According to r2SCAN+U, tetragonal Bi4NiCoO8 [P4cc, tetragonal] has an average volume per atom of 15.2 Å^3/atom.